DFT results

AlCe₃ in P6₃/mmc, No. 194 / B3LYP / formation energy: -0.29 eV/atom; vs experimental value: formation enthalpy -22 kcal/mol (298 K)
filled skutterudite Ru₄CeSb₁₂ / r2SCAN+D4 / formation energy: -0.41 eV/atom
tetragonal LaC₂ in I4/mmm, No. 139 / HSE06 hybrid DFT / formation energy: -0.22 eV/atom; vs experimental value: formation enthalpy -17 kcal/mol, or -0.246 eV/atom (298 K)
AlHfAu₂ in Fm3̄m, No. 225 / vdW-DF3-opt2 / formation energy: -0.53 eV/atom
CeCu2Si2 in I4/mmm / B3LYP / formation energy: -0.55 eV/atom
Magnéli phase W₁₀O₂₉ / RPBE / formation energy: -2.03 eV/atom; vs experimental value: formation enthalpy -16200 kJ/mol for W20O58 (monoclinic)
Cr₂N in P3̄1m, No. 162 / DFT (PBE) / formation energy: -0.39 eV/atom; vs experimental value: formation enthalpy -30.5 kcal/mol (298 K)
Cs₂In₂Te₆O₁₆ in P1̄, No. 2 / vdW-DF2 / formation energy: -1.41 eV/atom
Bi₂Cs₃Br₉ perovskite / RPBE / formation energy: -1.28 eV/atom
monoclinic NaSbS₂ in C2/c, No. 15 / r2SCAN meta-GGA / formation energy: -0.81 eV/atom
CoP₃ in Im3̄, No. 204 / vdW-DF-cx / formation energy: -0.57 eV/atom; vs experimental value: formation enthalpy -65 kcal/mol, or -0.705 eV/atom (298 K)
double perovskite TaAlCa₂O₆ / DFT (PBE) / formation energy: -3.06 eV/atom
AuAgTe₄ in P2/c, No. 13 / HSEsol / formation energy: -0.10 eV/atom
XA-type CoFe₂Si / rVV10 / formation energy: -0.31 eV/atom
defect chalcopyrite Ga₂ZnSe₄ / optB88-vdW / formation energy: -0.65 eV/atom
Bi₃TeO₉B in P6₃, No. 173 / r2SCAN+rVV10, corrected for spin-orbit coupling / formation energy: -1.50 eV/atom
monoclinic Cu₂GeS₃ / vdW-DF3-opt2 / formation energy: -0.37 eV/atom; vs experimental value: formation enthalpy -226 kJ/mol (298 K, EMF)
CaC2-type GdC₂ / revPBE+D3 / formation energy: -0.22 eV/atom; vs experimental value: formation enthalpy -25 kcal/mol (298 K)
1T-VCl₂ / PBE+D3 / formation energy: -1.25 eV/atom; vs experimental value: formation enthalpy -452 kJ/mol, or -1.56 eV/atom (298 K)
ZnCs₂Ge₃Te₈ in P2₁2₁2₁, No. 19 / HSE06, corrected for spin-orbit coupling / formation energy: -0.50 eV/atom
PbVO₅SeF in Pbca, No. 61 / revPBE+D3 / formation energy: -1.61 eV/atom
Rb₂In₂Te₆O₁₆ in P1̄, No. 2 / rev-vdW-DF2 / formation energy: -1.37 eV/atom
Nb₂Co₄O₉ in P3̄c1, No. 165 / PBE+U / formation energy: -2.07 eV/atom
PbCu2O2 in C2/c / DFT (PBEsol) / formation energy: -0.69 eV/atom